PtSSe, sheet, two layers, parallel, S over Se by GGA-PBE (remark: doubtful) => valence band maximum below the vacuum level 4.9 eV
B₂CTe, sheet by r2SCAN meta-GGA (remark: doubtful) => vacuum work function 3.0 eV
platinum diselenide, sheet, two layers, parallel, Se over Pt by r²SCAN+rVV10 => valence band maximum below the vacuum level 5.6 eV
Al₂SeS, sheet, two layers, parallel, Se over a hollow by GGA-PBE => calculated min. direct gap 2.520 eV
gallium(II) selenide, sheet, two layers, turned 180°, Se over Ga by PBE+D3(BJ) => unit cell dimension a 3.770 Å, mean distance to the closest neighbouring atom 2.460 Å, distance between the outermost atomic planes 12.79 Å, interlayer separation d (center to center) 7.986 Å
anti-K2NiF4-type Ca₄As₂O by r2SCAN meta-GGA => calculated VBM–CBM gap 1.6 eV
gallium(III) phosphide by r2SCAN meta-GGA => unit cell dimension a 5.451 Å, D_calc 4.129 g/cc, mean distance to the closest neighbouring atom 2.361 Å, avg. distance from P to its 4 NNs 2.361 Å [lab value: a = 5.45 Å (zincblende, table headed low temperature), density = 4130 kg/m³ (cubic -43m)]
hafnium diselenide, sheet by PBE0@PBE => calculated min. direct gap 3.113 eV